Calculated properties

* orthorhombic antiperovskite Ba3GeO, lanthanum substituting for barium (La_Ba): a hydrogen-like model (on r2SCAN+rVV10's band mass) (remark: a hydrogen-like estimate) ionisation energy ΔE_D of the lanthanum donor 0.01 eV, deepest defect transition level, from the nearer of the VBM and CBM 0.01 eV